When GePb₂C₂ (space group R3m, rhombohedral) (P = 1.5 GPa) is calculated with rVV10, the calculated bandgap energy is 0.00 eV. We ran HSE06@PBE on ordered ZnGa₀.₅Al₁.₅O₄ (space group Cm, monoclinic) (under uniaxial strain of -2% in the [001] direction) and found that its calculated bandgap energy is 4.03 eV.